r²SCAN predicts that Sc₅IrPt₄(110) in P4/mmm, tetragonal (slab thickness = 9.3 Å) has a computed E_g of 0.00 eV.

PET-OMat-S (machine-learned potential) predicts that Ba_{La}× in BaLaPd₂Sb₂ in P-3m1, trigonal (pure-element reservoirs, 24-atom supercell) has a ΔE_f of 1.14 eV.

HSE predicts that a neutral Zn-on-Pd antisite (next to 4 Pd, 4 Ti and 6 Zn) in TiPd2Zn3 in P4mm (24-atom cell, from the pure elements) (remark: doubtful: it includes the strain energy of another functional's geometry) has a ΔE_f of 1.37 eV.

HSE gives CaCu₂As₂(100) in P4/nmm, tetragonal (slab thickness = 4.1 Å) a vacuum work function of 4.30 eV.

r²SCAN gives Pb₃CdSeTe₃(010) in Cm, monoclinic (slab thickness = 4.4 Å) a CBM depth below vacuum of 3.19 eV.

r²SCAN predicts that the (10-10) surface of Mg2Pd3Sb in P-3m1 (7.8 Å film) has a vacuum work function of 4.26 eV.

MACE-MPA-0 (machine-learned potential) predicts that Zn_{In} in Na₅InS₄ in P2₁/m, monoclinic (1 out of 4) has a substitutional energy of 0.52 eV.

r²SCAN gives Mg_{Y} in B1 yttrium nitride (1 out of 16) a substitutional energy of 3.80 eV.

OFR2 predicts that N_{O} (5-fold site) in RbLiCrO₄ in P6₃, hexagonal (1 out of 24) has a cell spin magnetic moment of 1 μ_B and a highest spin magnetic moment among all atomic sites of 0.525 μ_B.

BEEF-vdW predicts that Sc_{Ti} in tistarite (titanium(III) oxide) (1 out of 16) has a substitutional energy of -1.35 eV.

rVV10 gives a 2D sheet of LiCrBr₄ in P2/m, monoclinic (2L) an energy of cleavage of 0.31 J/m².

GAM gives VFe₂Sn₃ in Cmmm, orthorhombic (remark: doubtful: it includes the strain energy of another functional's geometry) a ΔE_f of 0.14 eV atom⁻¹.

evGW@r2SCAN gives In_{Bi} in GeBi₂Te₄ in R-3m, rhombohedral (1 out of 8) a computed widest gap in the density of states around E_F of 0.717 eV and a computed ε(lowest unoccupied) − ε(highest occupied) of 0.717 eV. In the lab, undoped GeBi2Te4 (R-3m) shows a band gap of 0.23 eV.

HSE gives Zn_{Mg} in Rb₂MgMnF₆ in P4/mmm, tetragonal (1 out of 4) (remark: not the ground state; doubtful: it includes the strain energy of another functional's geometry) a substitutional energy of 3.47 eV.

TM gives WIr₂Al₈ in Immm, orthorhombic (remark: doubtful: it includes the strain energy of another functional's geometry) a ΔE_f of -0.47 eV atom⁻¹.

HSE predicts that K_{Ca} in calcium oxide (1 out of 16) has a computed widest gap in the density of states around E_F of 5.120 eV, a computed ε(lowest unoccupied) − ε(highest occupied) of 0.000 eV, a cell spin magnetic moment of 0.999 μ_B and a highest spin magnetic moment among all atomic sites of 0.129 μ_B. As measured, undoped CaO (rocksalt, Fm-3m) has a band gap of 6.9 eV.

GGA-PBEsol predicts that the (311) surface of PtCu3 in Pm-3m (4.4 Å film) has a vacuum work function of 5.07 eV.

r2SCAN+rVV10 gives As₃Se₄ in R-3m, rhombohedral a N(E) within ~0.2 eV of E_F of 0.427 states/eV per atom.

HSE gives a neutral Si-on-Fe antisite in CaFeNiSi2 in I-4m2 (45-atom cell) a N(E) within ~0.4 eV of E_F of 0.310 states/eV per atom.

r²SCAN gives Sn_{Bi} in AuBiOS in Cmme, orthorhombic (1 out of 8) an a of 5.692 Å, a length of lattice vector b of 5.619 Å, a c of 9.259 Å, a mean distance between the dopant and its 4 nearest neighbours of 2.366 Å and a change in average atomic volume of 0.363 %.

r2SCAN+D3(BJ) predicts that Sr_{Rb} in Rb₂RhF₆ in P-3m1, trigonal (1 out of 6) has a cell spin magnetic moment of 2 μ_B and a highest spin magnetic moment among all atomic sites of 0.428 μ_B.

mBEEF predicts that S_{Br} (2-fold site) in Ag₂PbBr₄ in C2/m, monoclinic (1 out of 16) (remark: doubtful: it includes the strain energy of another functional's geometry) has a substitutional energy of 1.74 eV.

optB86b-vdW gives V_{Pt}× in LaPtCu₄ in F-43m, cubic (pure-element reservoirs, 24-atom supercell) (remark: doubtful: it includes the strain energy of another functional's geometry) a ΔE_f of 2.15 eV.

HSE predicts that Pb₂Cd₆Se₅Te₃ in P1, triclinic has a computed widest gap in the density of states around E_F of 1.487 eV and a computed ε(lowest unoccupied) − ε(highest occupied) of 1.487 eV.